Computed values

1. a 5-atom Ag cluster on 4H-SiC(0001), with one H on each top Si atom, unreacted with the surface: r2SCAN+rVV10 (remark: this method missed its lab check; the flat form isn't level) energy of the heaped or upright form less the flat-lying form 0.00 eV
2. a 6-atom Rh cluster on monolayer WS2, unreacted with the surface: PBEsol (remark: the same calculation in r2SCAN+rVV10 missed its lab check; the program warned about an electronic state; the flat form isn't level) energy of the heaped or upright form less the flat-lying form -0.49 eV